{"compound": "CaAl₂O₄ (monocalcium aluminate)", "space_group": "P2₁/m", "method": "HSE", "calculated largest spacing between adjacent energy levels near the Fermi level [eV]": 6.900, "calculated E_gap (HOMO-LUMO) [eV]": 6.900}
{"compound": "Ti₃Rh₄Pd", "space_group": "P4/mmm", "method": "r²SCAN", "a [Å]": 4.194, "c-axis lattice parameter [Å]": 6.671, "theoretical density [g/cm^3]": 9.365, "average distance from each atom to its closest neighbor [Å]": 2.638, "average bond length from Pd to its 12 closest atoms [Å]": 2.834}
{"compound": "Sc₄RhInGa₂", "space_group": "R3̄m", "method": "PET-OMat-S (machine-learned potential)", "ΔEf [eV/atom]": -0.63}
{"compound": "Cr₃N", "space_group": "P6₃22", "system": "(112̄0) surface plane, 6.9 Å thick film", "method": "HSE", "density of states within about 0.2 eV of the Fermi energy [states/eV per atom]": 0.449}
{"compound": "Zn8S5Te3", "space_group": "Cm", "method": "GGA-PBEsol", "bulk modulus K [GPa]": 64}
{"compound": "Ca₃Ag₆Sn₄Si₂", "space_group": "C2/m", "method": "PET-MAD-S 1.6 (machine-learned potential)", "polycrystalline transverse sound velocity [km s⁻¹]": 1.834, "Debye characteristic temperature from elastic data [K]": 216.8}
{"compound": "La₂In", "space_group": "Pnma", "method": "HSE", "remark": "doubtful: it includes the strain energy of another functional's geometry", "ΔEf [eV/atom]": -0.46}
{"compound": "MnWN₂", "space_group": "P6₃/mmc", "system": "Sn replacing W, 1/8 substitution", "method": "HSE03", "remark": "doubtful: the cells may be in different spin or electronic states, so their differences needn't come from the stated change", "net μ_spin per cell [μ_B]": 29.83, "max. atomic spin moment ms [μ_B]": 3.769}
{"compound": "Sc₁₂ZnIn₃", "space_group": "P4/mmm", "system": "Sn replacing In (site 2 of 2), 1/6 substitution", "method": "r²SCAN", "density of states within about 0.4 eV of the Fermi energy [states/eV per atom]": 1.394}
{"compound": "SrMgGa4", "space_group": "P-6m2", "system": "(11-20) surface, 4.4 Å film", "method": "r²SCAN", "E_vac − EF [eV]": 3.70}
{"compound": "Ti2MnFe", "space_group": "Fm-3m", "method": "r²SCAN", "remark": "doubtful", "density of states within about 0.2 eV of the Fermi energy [states/eV per atom]": 0.636, "⟨vF⟩ [10⁵ m/s]": 4.042, "degree of spin polarisation around EF [%]": -66.04, "max. atomic spin moment ms [μ_B]": 1.013}
{"compound": "MgC2", "space_group": "P42/mnm", "system": "Br substituting for Mg, 1 in 16", "method": "GGA-PBEsol", "calculated E_gap (HOMO-LUMO) [eV]": 0.288}
{"compound": "Pd₅Au₂Sb", "space_group": "I4/mmm", "system": "(100) surface plane, 4.1 Å thick film", "method": "r²SCAN", "average distance from each atom to its closest neighbor [Å]": 2.696, "extent of the slab's atomic coordinates along the surface normal [Å]": 2.472, "shortest nearest-neighbor distance [Å]": 2.600}
{"compound": "Ba₂Hf₃O₈", "space_group": "C2/m", "system": "(110) surface plane, 11.4 Å thick film", "method": "r²SCAN", "average distance from each atom to its closest neighbor [Å]": 2.093, "extent of the slab's atomic coordinates along the surface normal [Å]": 9.525, "shortest nearest-neighbor distance [Å]": 1.888}
{"compound": "TaW₈Mo₃", "space_group": "C2/m", "system": "neutral W-on-Mo antisite defect (next to 1 Mo and 7 W), 36-atom supercell", "method": "r²SCAN+SOC", "density of states within about 0.4 eV of the Fermi energy [states/eV per atom]": 0.416}
{"compound": "YAgSe₂", "space_group": "P4̄2₁m", "method": "LDA", "remark": "doubtful: it includes the strain energy of another functional's geometry", "ΔEf [eV/atom]": -1.25}
{"compound": "CaAl₂B₂O₇", "space_group": "R32", "method": "HSE", "calculated largest spacing between adjacent energy levels near the Fermi level [eV]": 6.506, "calculated E_gap (HOMO-LUMO) [eV]": 6.506}
{"compound": "ZnV₂O₆ (zinc metavanadate)", "space_group": "Amm2", "method": "OFR2", "average electron effective mass [m_e]": 1.62}
{"compound": "MnFeSi2", "space_group": "P21", "system": "(100) surface, 13.3 Å film", "method": "vdW-DF2", "remark": "doubtful: it includes the strain energy of another functional's geometry", "surface energy [J/m²]": 1.54}
{"compound": "ordered Sn₀.₂₅Ge₀.₇₅", "space_group": "R3̄m", "system": "Si replacing Sn, 1/8 substitution", "method": "LAK", "substitutional energy [eV]": 0.15}
{"compound": "Nb2MoRu4Ag", "space_group": "P4/mmm", "system": "neutral Ru-on-Ag antisite, 32-atom cell", "method": "r²SCAN+SOC", "density of states within about 0.4 eV of the Fermi energy [states/eV per atom]": 0.876}
{"compound": "IrRhCoNi", "space_group": "R3m", "method": "GGA-PBEsol", "remark": "without LO-TO splitting", "highest optical phonon frequency at Γ [cm^-1]": 291}
{"compound": "Zr4Ag3", "space_group": "I4/mmm", "system": "(100) surface, 6.7 Å film", "method": "LDA", "E_vac − EF [eV]": 3.21}
{"compound": "Nb₃V₈Ru", "space_group": "R3m", "system": "Ta replacing Nb (next to 3 Nb, 1 Ru and 12 V), doped with 11.1% tantalum", "method": "r²SCAN", "a [Å]": 5.003, "c-axis lattice parameter [Å]": 24.32, "average distance from the dopant site to its 16 nearest neighbors [Å]": 2.966, "volume change per atom [%]": -0.095}